When Mg5NiAg2 in Pbam, no. 55 is calculated with r²SCAN, the average QTAIM atomic volume of Mg is 7.0 Å³, the average QTAIM atomic volume of Ni is 34.3 Å³ and the average QTAIM atomic volume of Ag is 36.7 Å³.
We ran r²SCAN on MnCoIr6 in P4/mmm, no. 123 and found that its average QTAIM atomic volume of Mn is 8.9 Å³, its average QTAIM atomic volume of Co is 9.2 Å³ and its average QTAIM atomic volume of Ir is 15.3 Å³.